DFT results

According to r²SCAN, Au11CaGe in C2/m has a Fermi-level DOS projected onto Ca 3d orbitals (per eV per Ca atom) of 0.25, a Fermi-level DOS projected onto Au 5d orbitals (per eV per Au atom) of 0.086, a Fermi-level DOS projected onto Ge 4s orbitals (per eV per Ge atom) of 0.094 and a Fermi-level DOS projected onto Ge 4p orbitals (per eV per Ge atom) of 0.50.